DFT results

| Crystal | Space group | Functional | Mean distance from Sn to its 2 nearest neighbours [Å] |
|---|---|---|---|
| Sn3SiS4Te4 | P1 | r²SCAN+D3(BJ) | 2.442 |